First-principles data

Calculations on Ti8C5 [R-3m] (-1.5% biaxial strain in the (0001) plane) with GGA-PBE yield an average volume per atom of 12.2 Å³ per atom.